DFT results

Q: What does DFT (r2SCAN) give for Ag<sub>4</sub>PdLi (C2/m, No. 12)?
A: The theoretical bandgap energy is 0.00 eV.

Task: estimate the hybrid DFT (HSE06) result for Be<sub>2</sub>MgN<sub>2</sub> (P-3m1, No. 164).
Answer: theoretical bandgap energy 5.40 eV

Task: estimate the DFT (r2SCAN) result for Lu3CuO5 (Pnma).
Answer: theoretical bandgap energy 2.49 eV

Q: What does r2SCANh give for AgInS2 (R-3m)?
A: The theoretical bandgap energy is 1.01 eV.
In experiments on AgInS2 (tetragonal chalcopyrite-type), the band gap is 1.87 eV.

Task: estimate the r2SCAN+rVV10 result for Mg3TiSe5 (C2/m).
Answer: theoretical bandgap energy 0.74 eV

Q: What does hybrid DFT (HSE06) give for ZrP<sub>2</sub>O<sub>5</sub>F<sub>4</sub> (P2<sub>1</sub>/m, No. 11)?
A: The theoretical bandgap energy is 6.38 eV.

Q: What does DFT (r2SCAN) give for Be<sub>3</sub>Sc<sub>2</sub>C<sub>3</sub> (P6<sub>3</sub>/mmc, No. 194)?
A: The theoretical bandgap energy is 0.00 eV.

Task: estimate the DFT (r2SCAN) result for Nb<sub>4</sub>Ru<sub>3</sub>Ba<sub>7</sub>O<sub>21</sub> (R3, No. 146).
Answer: theoretical bandgap energy 0.00 eV

Q: What does hybrid DFT (HSE06) give for Na2OsVO6 (C2/m)?
A: The theoretical bandgap energy is 0.00 eV.

Task: estimate the r2SCAN+U result for NaMnFeO3 (P1).
Answer: theoretical bandgap energy 0.81 eV

Q: What does DFT (r2SCAN) give for NiP<sub>2</sub>O<sub>6</sub> (C2/c, No. 15)?
A: The theoretical bandgap energy is 3.36 eV.

Q: What does hybrid DFT (HSE06) give for CaBr<sub>2</sub>F<sub>8</sub> (I422, No. 97)?
A: The theoretical bandgap energy is 4.89 eV.